According to r²SCAN, VRu2Ir [P1] has a Fermi-level density of states of 0.66 per eV per atom. According to r²SCAN, hexagonal Ti3CuAl3Ge2 (titanium copper aluminum germanide) [P-62m, hexagonal] has a Fermi-level density of states of 0.34 per eV per atom. At the r²SCAN level, tetragonal ScHfN2 (scandium hafnium nitride) [P4/mmm, tetragonal] shows a Fermi-level density of states of 0.21 per eV per atom. According to r²SCAN, orthorhombic Mg-Ag-Ga compound MgAg2Ga3 [Cmmm, orthorhombic] has a Fermi-level density of states of 0.34 per eV per atom.